When the reaction SiCl4(g) → SiCl3* + Cl* (dissociative adsorption) at the two atoms of one dimer (bare Si and bare Si) on otherwise Cl-covered Si(001)-2×1 (2.36 nm² cell) is calculated with r²SCAN+rVV10, the length of the new Si-Si bond in the product is 2.37 Å and the product bond length r(Cl–Si) for the newly formed bond is 2.06 Å.